Simulation summary

Hole carriers in Zn3GeF8 (space group Cm) was studied in r2SCAN + spin-orbit coupling, where its Seebeck coefficient at 900 K and a carrier concentration of 1e+18 cm⁻³ equals 761 μV K⁻¹, its Seebeck coefficient at 900 K and a carrier concentration of 1e+19 cm⁻³ equals 563 μV K⁻¹, its Seebeck coefficient at 900 K and a carrier concentration of 1e+20 cm⁻³ equals 364 μV K⁻¹ and its Seebeck coefficient at 900 K and a carrier concentration of 1e+21 cm⁻³ equals 164 μV K⁻¹.